{"compound": "Mo3P", "space_group": "C2", "system": "P-site S, 1/8 substitution", "method": "r2SCAN meta-GGA", "substitution energy [eV]": 1.04}
{"compound": "WAl5", "space_group": "P6322", "system": "As substituting for Al (site 2 of 3), 1 in 40", "method": "MACE-MPA-0 (machine-learned potential)", "substitution energy [eV]": 0.84}
{"compound": "PtLaMgGe2", "space_group": "I-4m2", "system": "Pt-site Co, 1/5 substitution", "method": "DFT (PBEsol)", "substitution energy [eV]": 1.57}
{"compound": "W3TaSe6Te2", "space_group": "P3m1", "system": "Te-site As (next to 3 Ta), 1/6 substitution", "method": "rVV10", "substitution energy [eV]": 0.47}
{"compound": "thortveitite-type In2Ge2O7", "system": "Ge-site Li, 1/6 substitution", "method": "r2SCAN+rVV10", "substitution energy [eV]": 6.78}
{"compound": "Ga5P3Se3", "space_group": "Pm", "system": "Se-site S (2-fold site), 1/9 substitution", "method": "PBEsol+D3", "remark": "doubtful: it includes the strain energy of another functional's geometry", "substitution energy [eV]": -0.31}
{"compound": "GaZnTi6", "space_group": "Pm-3", "system": "Ga-site Ge, 1/4 substitution", "method": "DFT (PBEsol)", "substitution energy [eV]": -0.48}
{"compound": "Ag2PdCa3", "space_group": "P4/mmm", "system": "Pd-site Au, 1/4 substitution", "method": "PET-OMat-S (machine-learned potential)", "substitution energy [eV]": -0.24}
{"compound": "MnN4H8Cl2", "space_group": "C2/m", "system": "N-site C, 1/12 substitution", "method": "r2SCAN+rVV10", "substitution energy [eV]": 0.82}
{"compound": "Zr5Te6", "space_group": "P-3m1", "system": "Zr-site Y (site 1 of 4), 1/15 substitution", "method": "PET-OMat-S (machine-learned potential)", "substitution energy [eV]": -0.48}
{"compound": "Li2NbO3", "space_group": "C2/m", "system": "Mg substituting for Li (site 3 of 3), 1 in 12", "method": "r2SCAN+D3(BJ)-ATM", "remark": "doubtful: it includes the strain energy of another functional's geometry", "substitution energy [eV]": -0.12}
{"compound": "SnHfS4", "space_group": "P3m1", "system": "Hf-site La (site 1 of 2), 1/6 substitution", "method": "vdW-DF-cx", "remark": "doubtful: it includes the strain energy of another functional's geometry", "substitution energy [eV]": 0.63}
{"compound": "Rh6Mg2C", "space_group": "Fm-3m", "system": "C-site P, 1/4 substitution", "method": "r2SCAN-L", "remark": "doubtful: it includes the strain energy of another functional's geometry", "substitution energy [eV]": -0.97}
{"compound": "Nb3S4", "space_group": "P-3m1", "system": "Sb substituting for Nb (site 1 of 2), 1 in 12", "method": "HSE06+D3(BJ)", "substitution energy [eV]": 4.94}
{"compound": "B2 AlPd", "system": "Pd-site W, 1/16 substitution", "method": "r2SCAN+D3(BJ)-ATM+SOC", "remark": "doubtful", "substitution energy [eV]": 2.39}
{"compound": "MoNb6HfN8", "space_group": "Pmm2", "system": "Nb-site vanadium (site 3 of 6), 1/12 substitution", "method": "SevenNet-0 (machine-learned potential)", "substitution energy [eV]": 0.72}